Calculated properties

1. α-cristobalite SiO2(101) surface with 4.9 single silanol groups/nm², reaction O-Si(SiCl3)(OH)2* + H2O → O-Si(OH)3* + SiHCl3 (co-reactant's ligand exchange; following O-H* + Si2Cl6 → O-Si(SiCl3)Cl2* + HCl and then O-Si(SiCl3)Cl2* + H2O → O-Si(SiCl3)Cl(OH)* + HCl and then O-Si(SiCl3)Cl(OH)* + H2O → O-Si(SiCl3)(OH)2* + HCl; the grafted Si is bonded to one O of the surface; SiCl3 = trichlorosilyl), periodic cell with a 1.63 nm² cross section: transition-state theory on HSE06-D3(BJ)//r2SCAN+rVV10 with a CCSD(T) cluster correction (remark: r2SCAN+rVV10 missed its lab check on barriers; a higher saddle may lie on the way) log10 of the reaction rate per free site (s⁻¹) from the gas phase at 1 Torr and 100 °C -6.6, log10 of the reaction rate per free site (s⁻¹) from the gas phase at 1 Torr and 200 °C -5.0, log10 of the reaction rate per free site (s⁻¹) from the gas phase at 1 Torr and 300 °C -3.9, log10 of the reaction rate per free site (s⁻¹) from the gas phase at 1 Torr and 400 °C -3.2, log_10 k(100 °C) for barrier crossing by the adsorbed reactant (k in s⁻¹) -5.6, log_10 k(200 °C) for barrier crossing by the adsorbed reactant (k in s⁻¹) -2.0
2. F-terminated α-Al2O3(0001) (10.2 F/nm²), ligand transfer F* + SiHCl(CH3)2 → H* + SiFCl(CH3)2, which hands H to a top Al atom (originally bonded to 2 O and 2 F), lateral cell area of 1.37 nm²: transition-state theory on ωB97M-V//r2SCAN+rVV10 (remark: r2SCAN+rVV10 missed its lab check on barriers; the starting site has a lower form) log10 of the reaction rate per free site (s⁻¹) from the gas at 1 Torr and 150 °C -3.9, log10 of the reaction rate per free site (s⁻¹) from the gas at 1 Torr and 250 °C -3.1, log10 of the reaction rate per free site (s⁻¹) from the gas at 1 Torr and 350 °C -2.6, base-10 logarithm of the forward rate constant in s⁻¹ at 150 °C, with the adsorbed state as the initial state 2.4, base-10 logarithm of the forward rate constant in s⁻¹ at 250 °C, with the adsorbed state as the initial state 4.1, base-10 logarithm of the forward rate constant in s⁻¹ at 350 °C, with the adsorbed state as the initial state 5.3
3. Ge(111) whose top-layer Ge atoms each carry one H, etch step (*Ge)3Ge(CH3) + HCl(g) → (*Ge)2GeCl(CH3) + *GeH (HCl breaking the Ge-Ge back bond), lateral cell area of 1.25 nm²: transition-state theory on rev-vdW-DF2//r2SCAN+rVV10 (remark: r2SCAN+rVV10 missed its lab check on barriers; a lower path may exist) log10 of the reaction rate per free site (s⁻¹) from the gas at 1 Torr and 25 °C -22.2, log10 of the reaction rate per free site (s⁻¹) from the gas at 1 Torr and 250 °C -11.5, log10 of the reaction rate per free site (s⁻¹) from the gas at 1 Torr and 600 °C -5.7, base-10 logarithm of the forward rate constant in s⁻¹ at 25 °C, with the adsorbed state as the initial state -15.5
4. monolayer WSe2, etch step Cl2(g) → Cl (held as an anion, near the surface but with no covalent bond to it) + Cl (on 1 Se) (Cl2 breaking its Cl-Cl bond), periodic slab with a lateral area of 1.51 nm²: transition-state theory on r2SCAN+rVV10 (remark: not checked against measurements) log10 of the reaction rate per free site in s⁻¹ from the gas phase at 1 Torr and 25 °C -13.0, log10 of the reaction rate per free site in s⁻¹ from the gas phase at 1 Torr and 250 °C -6.2, log10 of the reaction rate per free site in s⁻¹ from the gas phase at 1 Torr and 600 °C -2.5, log10 of the forward rate constant (s⁻¹) at 25 °C, starting from the adsorbed reactant -7.5, log10 of the forward rate constant (s⁻¹) at 250 °C, starting from the adsorbed reactant 1.0, log10 of the forward rate constant (s⁻¹) at 600 °C, starting from the adsorbed reactant 5.5
5. LaF3(0001), ligand transfer F* + AlCl(CH3)2 → CH3* + AlFCl(CH3), which hands CH3 to a top La atom (originally bonded to 9 F; already with 2 CH3 in place of as many F), lateral cell area of 1.33 nm²: transition-state theory on RPBE//r2SCAN+rVV10 (remark: r2SCAN+rVV10 missed its lab check on barriers; a higher saddle may lie on the way) log10 of the reaction rate per free site (s⁻¹) from the gas at 1 Torr and 350 °C -14.6, base-10 logarithm of the forward rate constant in s⁻¹ at 150 °C, with the adsorbed state as the initial state -13.3, base-10 logarithm of the forward rate constant in s⁻¹ at 250 °C, with the adsorbed state as the initial state -8.4, base-10 logarithm of the forward rate constant in s⁻¹ at 350 °C, with the adsorbed state as the initial state -5.1
6. Si0.5Ge0.5(100)-(2×1), with one H on each dimer atom, etch step (*Ge)2(*SiH)Ge• + C2F6(g) → (*Ge)2(*SiH)GeF + CF3(CF2)(g) (the dangling bond taking F from C2F6), 1.22 nm² cell: transition-state theory on r2SCAN+rVV10 (remark: this method missed its lab check on barriers; one random arrangement of the alloy; semilocal DFT tends to lower or remove radicals' barriers) log10 of the reaction rate per free site in s⁻¹ from the gas phase at 1 Torr and 25 °C -15.6, log10 of the reaction rate per free site in s⁻¹ from the gas phase at 1 Torr and 250 °C -7.8, log10 of the reaction rate per free site in s⁻¹ from the gas phase at 1 Torr and 600 °C -3.4, log10 of the forward rate constant (s⁻¹) at 25 °C, starting from the adsorbed reactant -8.0, log10 of the forward rate constant (s⁻¹) at 250 °C, starting from the adsorbed reactant 1.1, log10 of the forward rate constant (s⁻¹) at 600 °C, starting from the adsorbed reactant 6.0
7. hydroxylated bixbyite In2O3(111), with 3.4 bridging OH per nm², reaction O-SnMe(NMe2)2* + H2O → O-SnMe(NMe2)(OH)* + HNMe2 (co-reactant's ligand exchange; following O-H* + SnMe(NMe2)3 → O-SnMe(NMe2)2* + HNMe2; the grafted Sn is bonded to one O of the surface), 1.78 nm² cell: transition-state theory on r2SCAN+rVV10 (remark: this method missed its lab check on barriers; the barrier may be largely the molecule's release from another site) log10 of the reaction rate per free site in s⁻¹ from the gas at 1 Torr and 200 °C 5.0, log10 of the reaction rate per free site in s⁻¹ from the gas at 1 Torr and 300 °C 4.4, log10 of the reaction rate per free site in s⁻¹ from the gas at 1 Torr and 400 °C 3.9, base-10 logarithm of the rate constant (s⁻¹) at 100 °C, with the adsorbed state as the initial state 5.6, base-10 logarithm of the rate constant (s⁻¹) at 200 °C, with the adsorbed state as the initial state 7.2, base-10 logarithm of the rate constant (s⁻¹) at 300 °C, with the adsorbed state as the initial state 8.2
8. hydroxylated m-HfO2(001) with 7.6 bridging OH per nm², reaction O-Zr(C5H5)(NMe2)2* + H2O → O-Zr(C5H5)(NMe2)(OH)* + HNMe2 (co-reactant's ligand exchange; following O-H* + ZrCp(NMe2)3 → O-Zr(C5H5)(NMe2)2* + HNMe2; the grafted Zr is bonded to two O and one OH of the surface), periodic cell with a 1.06 nm² cross section: transition-state theory on r2SCAN+rVV10 (remark: this method missed its lab check on barriers; a higher saddle may lie on the way; the barrier may be largely the molecule's release from another site) log10 of the reaction rate per free site (s⁻¹) from the gas phase at 1 Torr and 200 °C 3.0, log10 of the reaction rate per free site (s⁻¹) from the gas phase at 1 Torr and 300 °C 2.9, log10 of the reaction rate per free site (s⁻¹) from the gas phase at 1 Torr and 400 °C 2.8, log_10 k(100 °C) for barrier crossing by the adsorbed reactant (k in s⁻¹) 1.8, log_10 k(200 °C) for barrier crossing by the adsorbed reactant (k in s⁻¹) 4.1, log_10 k(300 °C) for barrier crossing by the adsorbed reactant (k in s⁻¹) 5.7
9. ScF3 (100) facet at its site of sixfold coordination, ligand transfer F* + Al(CH3)3 → CH3* + AlF(CH3)2, which hands CH3 to a top Sc atom (originally bonded to 6 F), lateral cell area of 1.62 nm²: transition-state theory on rev-vdW-DF2//r2SCAN+rVV10 (remark: r2SCAN+rVV10 missed its lab check on barriers; a higher saddle may lie on the way; a lower path may exist; the products lie above the transition state) log10 of the reaction rate per free site (s⁻¹) from the gas at 1 Torr and 350 °C 3.9, base-10 logarithm of the forward rate constant in s⁻¹ at 150 °C, with the adsorbed state as the initial state 5.4, base-10 logarithm of the forward rate constant in s⁻¹ at 250 °C, with the adsorbed state as the initial state 6.6, base-10 logarithm of the forward rate constant in s⁻¹ at 350 °C, with the adsorbed state as the initial state 7.4
10. slab of Si(110) whose top-layer atoms are each capped with one H, etch step (*Si)(*SiH)2SiH + NF2(g) → (*Si)(*SiH)2Si• + NHF2(g) (NF2• taking H), periodic slab with a lateral area of 1.25 nm²: transition-state theory on HSE06-D3(BJ)//r2SCAN+rVV10 with a CCSD(T) cluster correction (remark: this method missed its lab check on barriers; semilocal DFT tends to lower or remove radicals' barriers) log10 of the reaction rate per free site in s⁻¹ from the gas phase at 1 Torr and 25 °C -7.8, log10 of the reaction rate per free site in s⁻¹ from the gas phase at 1 Torr and 250 °C -3.3, log10 of the reaction rate per free site in s⁻¹ from the gas phase at 1 Torr and 600 °C -0.7, log10 of the forward rate constant (s⁻¹) at 25 °C, starting from the adsorbed reactant 0.8
11. 4H-SiC(0001) with one F on each top Si atom, etch step (*C)3SiF + F(g) → (*C)2SiF2 + *C• (F• breaking the Si-C back bond, from the Si side), lateral cell area of 0.98 nm²: transition-state theory on HSE06-D3(BJ)//r2SCAN+rVV10 (remark: this method missed its lab check on barriers; on the hexagonally stacked one of this polytype's two terraces; semilocal DFT tends to lower or remove radicals' barriers) log10 of the reaction rate per free site (s⁻¹) from the gas at 1 Torr and 25 °C -9.0, log10 of the reaction rate per free site (s⁻¹) from the gas at 1 Torr and 250 °C -3.5, log10 of the reaction rate per free site (s⁻¹) from the gas at 1 Torr and 600 °C -0.5
12. otherwise clean GaN(10-10) surface with a lone Al atom in the nearest same-kind top site that isn't bonded to the site, reaction NH3(g) + CH3* → NH2* + CH4(g) (exchange with a surface group; the molecule's H atom bonds to the surface group's C atom, and the rest of the molecule stays on the surface) at a surface Ga atom, H adsorbed on a neighbouring N atom, 1.32 nm² slab cell: transition-state theory on r2SCAN+rVV10 (remark: not checked against measurements) log10 of the reaction rate per free site in s⁻¹ from the gas at 1 Torr and 700 °C 4.6, log10 of the reaction rate per free site in s⁻¹ from the gas at 1 Torr and 900 °C 4.2, log10 of the reaction rate per free site in s⁻¹ from the gas at 1 Torr and 1100 °C 4.0, base-10 logarithm of the rate constant (s⁻¹) at 700 °C, with the adsorbed state as the initial state 6.0, base-10 logarithm of the rate constant (s⁻¹) at 900 °C, with the adsorbed state as the initial state 7.3, base-10 logarithm of the rate constant (s⁻¹) at 1100 °C, with the adsorbed state as the initial state 8.2
13. β-phase Si3N4 (0001) surface functionalized with OH at 6.0 groups/nm² and NH at 6.0 groups/nm², etch step (*N)Si(OH)3 + H2O(g) → *NH + Si(OH)4(g) (H2O breaking the last Si-N back bond, with a neighbouring group of the surface as the proton's relay; once the site has reacted with 2 H2O), periodic slab with a lateral area of 1.50 nm²: transition-state theory on HSE06-D3(BJ)//r2SCAN+rVV10 with a ωB97M-V cluster correction (remark: r2SCAN+rVV10 missed its lab check on barriers; the reference surface relaxed to a lower form; the surface is metastable, as it has a lower form) log10 of the reaction rate per free site in s⁻¹ from the gas phase at 1 Torr and 25 °C -21.4, log10 of the reaction rate per free site in s⁻¹ from the gas phase at 1 Torr and 250 °C -12.0, log10 of the reaction rate per free site in s⁻¹ from the gas phase at 1 Torr and 600 °C -7.0, log10 of the forward rate constant (s⁻¹) at 25 °C, starting from the adsorbed reactant -19.7, log10 of the forward rate constant (s⁻¹) at 250 °C, starting from the adsorbed reactant -6.4, log10 of the forward rate constant (s⁻¹) at 600 °C, starting from the adsorbed reactant 0.7
14. clean TiO2-terminated (001) surface of tetragonal SrTiO3, etch step CCl4(g) → CCl3 (on 2 Ti) + Cl (on 1 Ti), where the CCl3 is held only through its Cl, with no bond from its C to the surface (CCl4 breaking its C-Cl bond), lateral cell area of 1.21 nm²: transition-state theory on rev-vdW-DF2//r2SCAN+rVV10 (remark: not checked against measurements; a spin crossing wasn't calculated; the saddle may be that of another motion) log10 of the reaction rate per free site (s⁻¹) from the gas at 1 Torr and 25 °C -5.6, log10 of the reaction rate per free site (s⁻¹) from the gas at 1 Torr and 250 °C -1.9, log10 of the reaction rate per free site (s⁻¹) from the gas at 1 Torr and 600 °C 0.2, base-10 logarithm of the forward rate constant in s⁻¹ at 25 °C, with the adsorbed state as the initial state -2.8, base-10 logarithm of the forward rate constant in s⁻¹ at 250 °C, with the adsorbed state as the initial state 4.4, base-10 logarithm of the forward rate constant in s⁻¹ at 600 °C, with the adsorbed state as the initial state 8.2
15. bare rutile SnO2(110), ligand transfer O* + CF4 → O-CF3* + F*, which hands F to a top Sn atom (originally bonded to 5 O), 1.29 nm² cell: transition-state theory on rev-vdW-DF2//r2SCAN+rVV10 (remark: not checked against measurements; sensitive to the slab's thickness) log10 of the reaction rate per free site (s⁻¹) from the gas at 1 Torr and 150 °C -16.4, log10 of the reaction rate per free site (s⁻¹) from the gas at 1 Torr and 250 °C -12.8, log10 of the reaction rate per free site (s⁻¹) from the gas at 1 Torr and 350 °C -10.4, base-10 logarithm of the forward rate constant in s⁻¹ at 150 °C, with the adsorbed state as the initial state -9.0, base-10 logarithm of the forward rate constant in s⁻¹ at 250 °C, with the adsorbed state as the initial state -4.9, base-10 logarithm of the forward rate constant in s⁻¹ at 350 °C, with the adsorbed state as the initial state -2.2
16. non-crystalline AlOF, ligand transfer F* + SiCl3(CH3) → Cl* + SiFCl2(CH3), which hands Cl to a top Al atom (originally bonded to 4 F and 2 O), lateral cell area of 1.39 nm²: transition-state theory on RPBE//r2SCAN+rVV10 (remark: r2SCAN+rVV10 missed its lab check on barriers; one site of one small amorphous model; the barrier may be largely the molecule's release from another site; the starting site has a lower form) log10 of the reaction rate per free site (s⁻¹) from the gas at 1 Torr and 150 °C -21.3, log10 of the reaction rate per free site (s⁻¹) from the gas at 1 Torr and 250 °C -17.1, log10 of the reaction rate per free site (s⁻¹) from the gas at 1 Torr and 350 °C -14.3
17. bare (10-10) surface of AlN, etch step CF3I(g) → CF2 (on 1 Al) + F (on 1 Al) + I (on 1 Al), where the CF2 is held only through its F, with no bond from its C to the surface (CF3I breaking its C-I bond), periodic slab with a lateral area of 0.93 nm²: transition-state theory on HSE06-D3(BJ)//r2SCAN+rVV10 (remark: not checked against measurements) log10 of the reaction rate per free site in s⁻¹ from the gas phase at 1 Torr and 600 °C 1.4, log10 of the forward rate constant (s⁻¹) at 25 °C, starting from the adsorbed reactant -7.6, log10 of the forward rate constant (s⁻¹) at 250 °C, starting from the adsorbed reactant 1.1, log10 of the forward rate constant (s⁻¹) at 600 °C, starting from the adsorbed reactant 5.7
18. otherwise clean InAs(110), reaction PH3(g) + CH3* → PH2* + CH4(g) (exchange with a surface group; the molecule's H atom bonds to the surface group's C atom, and the rest of the molecule stays on the surface) at a surface In atom, a neighbouring As bears H, 1.57 nm² cell: transition-state theory on r2SCAN+rVV10 (remark: not checked against measurements) log10 of the reaction rate per free site in s⁻¹ from the gas at 1 Torr and 400 °C -0.3, log10 of the reaction rate per free site in s⁻¹ from the gas at 1 Torr and 550 °C 0.1, log10 of the reaction rate per free site in s⁻¹ from the gas at 1 Torr and 700 °C 0.4, base-10 logarithm of the rate constant (s⁻¹) at 400 °C, with the adsorbed state as the initial state 4.5, base-10 logarithm of the rate constant (s⁻¹) at 550 °C, with the adsorbed state as the initial state 5.8, base-10 logarithm of the rate constant (s⁻¹) at 700 °C, with the adsorbed state as the initial state 6.7
19. monoclinic-phase WO3(001) with no adsorbates, reaction H2O → OH* + H* (dissociative adsorption), 1.08 nm² slab cell: transition-state theory on rev-vdW-DF2//r2SCAN+rVV10 (remark: r2SCAN+rVV10 missed its lab check on barriers) log10 of the reaction rate per free site in s⁻¹ from the gas at 1 Torr and 200 °C 0.0, log10 of the reaction rate per free site in s⁻¹ from the gas at 1 Torr and 300 °C 0.3, log10 of the reaction rate per free site in s⁻¹ from the gas at 1 Torr and 400 °C 0.5, base-10 logarithm of the rate constant (s⁻¹) at 100 °C, with the adsorbed state as the initial state -2.4, base-10 logarithm of the rate constant (s⁻¹) at 200 °C, with the adsorbed state as the initial state 0.8, base-10 logarithm of the rate constant (s⁻¹) at 300 °C, with the adsorbed state as the initial state 2.8
20. clean InN(0001)-(2×2) with In adatoms, reaction NH3(g) → NH2* + H* (dissociative adsorption; NH2 goes to the In rest atom and H to the In adatom) at an adatom and the nearest rest atom (bare In and bare In), 1.30 nm² slab cell: transition-state theory on rev-vdW-DF2//r2SCAN+rVV10 (remark: r2SCAN+rVV10 missed its lab check on barriers; its electronic state is in doubt; the path was followed in a higher electronic state) log10 of the reaction rate per free site in s⁻¹ from the gas at 1 Torr and 400 °C 1.2, log10 of the reaction rate per free site in s⁻¹ from the gas at 1 Torr and 550 °C 1.5, log10 of the reaction rate per free site in s⁻¹ from the gas at 1 Torr and 700 °C 1.7
21. CaF2(111), ligand transfer F* + Hacac → acac* + HF, which hands acac to a top Ca atom (originally bonded to 7 F), lateral cell area of 1.52 nm²: transition-state theory on RPBE//r2SCAN+rVV10 (remark: r2SCAN+rVV10 missed its lab check on barriers; a lower path may exist; the products lie above the transition state) log10 of the reaction rate per free site (s⁻¹) from the gas at 1 Torr and 150 °C -12.1, log10 of the reaction rate per free site (s⁻¹) from the gas at 1 Torr and 250 °C -9.8, log10 of the reaction rate per free site (s⁻¹) from the gas at 1 Torr and 350 °C -8.3
22. bare c(4×4)β-reconstructed GaAs(001) surface, reaction Sb(CH3)3(g) → Sb(CH3)2* + CH3* (dissociative adsorption) at the two atoms of one dimer (bare As and bare As), at the center dimer of a dimer block, 1.28 nm² supercell: transition-state theory on rev-vdW-DF2//r2SCAN+rVV10 (remark: r2SCAN+rVV10 missed its lab check on barriers; one fragment hasn't reached its own site) log10 of the reaction rate per free site in s⁻¹ from the gas at 1 Torr and 400 °C -10.7, log10 of the reaction rate per free site in s⁻¹ from the gas at 1 Torr and 550 °C -8.3, log10 of the reaction rate per free site in s⁻¹ from the gas at 1 Torr and 700 °C -6.5, base-10 logarithm of the rate constant (s⁻¹) at 400 °C, with the adsorbed state as the initial state -1.8, base-10 logarithm of the rate constant (s⁻¹) at 550 °C, with the adsorbed state as the initial state 1.1, base-10 logarithm of the rate constant (s⁻¹) at 700 °C, with the adsorbed state as the initial state 3.1
23. GaN(0001) with 75 % Cl coverage relative to top-layer Ga, ligand transfer Cl* + HCOOH → HCOO* + HCl, which hands HCOO to a top Ga atom (originally bonded to 3 N and 2 Cl), lateral cell area of 1.05 nm²: transition-state theory on rev-vdW-DF2//r2SCAN+rVV10 (remark: r2SCAN+rVV10 missed its lab check on barriers; a higher saddle may lie on the way; the polar slab has an unscreened field) log10 of the reaction rate per free site (s⁻¹) from the gas at 1 Torr and 150 °C -7.8, log10 of the reaction rate per free site (s⁻¹) from the gas at 1 Torr and 250 °C -6.3, log10 of the reaction rate per free site (s⁻¹) from the gas at 1 Torr and 350 °C -5.2, base-10 logarithm of the forward rate constant in s⁻¹ at 150 °C, with the adsorbed state as the initial state 0.9, base-10 logarithm of the forward rate constant in s⁻¹ at 250 °C, with the adsorbed state as the initial state 3.2, base-10 logarithm of the forward rate constant in s⁻¹ at 350 °C, with the adsorbed state as the initial state 4.8
24. hydroxylated (010) surface of β-Ga2O3 with terminal and bridging OH densities of 5.8 and 5.8 nm⁻², respectively, reaction O-GaEt2* + N2O → O-GaEt(OEt)* + N2 (oxidant's insertion; following O-H* + GaEt3 → O-GaEt2* + C2H6; the grafted Ga is bonded to one O and one OH of the surface), 1.37 nm² slab cell: transition-state theory on HSE06-D3(BJ)//r2SCAN+rVV10 (remark: not checked against measurements) log10 of the reaction rate per free site in s⁻¹ from the gas at 1 Torr and 100 °C -24.2, log10 of the reaction rate per free site in s⁻¹ from the gas at 1 Torr and 200 °C -18.4, log10 of the reaction rate per free site in s⁻¹ from the gas at 1 Torr and 300 °C -14.6, log10 of the reaction rate per free site in s⁻¹ from the gas at 1 Torr and 400 °C -11.9, base-10 logarithm of the rate constant (s⁻¹) at 100 °C, with the adsorbed state as the initial state -18.0, base-10 logarithm of the rate constant (s⁻¹) at 200 °C, with the adsorbed state as the initial state -11.5
25. bare InP(110) surface, reaction H2Se(g) → SeH* + H* (dissociative adsorption; SeH goes to the In atom and H to the P atom) at two bonded surface atoms (bare In and bare P), 1.47 nm² slab cell: transition-state theory on HSE06-D3(BJ)//r2SCAN+rVV10 (remark: r2SCAN+rVV10 missed its lab check on barriers) log10 of the reaction rate per free site in s⁻¹ from the gas at 1 Torr and 400 °C 4.6, log10 of the reaction rate per free site in s⁻¹ from the gas at 1 Torr and 550 °C 4.2, log10 of the reaction rate per free site in s⁻¹ from the gas at 1 Torr and 700 °C 4.0, base-10 logarithm of the rate constant (s⁻¹) at 400 °C, with the adsorbed state as the initial state 7.8, base-10 logarithm of the rate constant (s⁻¹) at 550 °C, with the adsorbed state as the initial state 8.8, base-10 logarithm of the rate constant (s⁻¹) at 700 °C, with the adsorbed state as the initial state 9.5
26. fluorinated monoclinic ZrO2(-111), with 18.0 F per nm², ligand transfer F* + AlCl(CH3)2 → Cl* + AlF(CH3)2, which hands Cl to a top Zr atom (originally bonded to 5 F and 3 O; already with 2 Cl in place of as many F), 1.33 nm² cell: transition-state theory on rev-vdW-DF2//r2SCAN+rVV10 (remark: r2SCAN+rVV10 missed its lab check on barriers; the products lie above the transition state; the starting surface has a lower form; the surface is metastable, as it has a lower form) log10 of the reaction rate per free site (s⁻¹) from the gas at 1 Torr and 150 °C 2.9, log10 of the reaction rate per free site (s⁻¹) from the gas at 1 Torr and 250 °C 2.2, log10 of the reaction rate per free site (s⁻¹) from the gas at 1 Torr and 350 °C 1.7, base-10 logarithm of the forward rate constant in s⁻¹ at 150 °C, with the adsorbed state as the initial state 3.0, base-10 logarithm of the forward rate constant in s⁻¹ at 250 °C, with the adsorbed state as the initial state 4.7, base-10 logarithm of the forward rate constant in s⁻¹ at 350 °C, with the adsorbed state as the initial state 5.9